First-principles data

At the B2GP-PLYP-D3(BJ)//ωB97X-D3(BJ) level, CF3CF2CHOH⁺ formation from gas-phase C2F5CH2OH (e⁻ + C2F5CH2OH → CF3CF2CHOH⁺ + H + 2e⁻) (parent molecule: 2,2,3,3,3-pentafluoro-1-propanol) (remark: this method's mean absolute error is over its lab check's limit) shows a minimum energy thermochemically required for the reaction at 0 K of 12.12 eV.